Calculated properties

Task: estimate the HISS result for a (010) slab of Zr3C2O (space group C2/m) (9.8 Å thick film).
Answer: work function Φ 2.50 eV

Task: estimate the DFT (PBEsol) result for a (11-20) slab of intermetallic MoRhCo2 (space group P3m1) (8.0 Å thick film).
Answer: work function Φ 4.33 eV

Q: What does HSE06 hybrid DFT give for a (001) slab of intermetallic Co8Cu (space group I4/mmm) (3.5 Å thick film)?
A: The work function Φ is 4.26 eV.

Q: What does r2SCAN meta-GGA give for a (110) slab of Sr2HgGe (strontium mercury germanide) (space group Fm-3m) (8.2 Å thick film) (remark: doubtful)?
A: The work function Φ is 3.07 eV.